Simulation summary

formula; case; method; remark; O 1s binding energy shift in the initial-state approximation, relative to the O mean in the pristine film [eV]; O 1s binding energy shift without final-state effects, relative to the same atom in the absence of the defect [eV]
amorphous InGaZnO4; "O atom (bonded to 3 In and 1 Zn; 3.03 Å from the defect) at an O vacancy (charge +2; the missing O was bonded to 1 In, 1 Ga and 2 Zn; nearest metals Zn at 2.2 Å, Zn at 2.4 Å, In at 2.4 Å, Ga at 3.0 Å and In at 3.6 Å)"; DFT (r2SCAN); "not checked against measurements; a learned potential made the glass; includes a lasting rearrangement of the glass; without the cell's charged background, about 0.2 eV higher per unit of positive charge; with the core hole its sign may differ"; -0.37; 0.03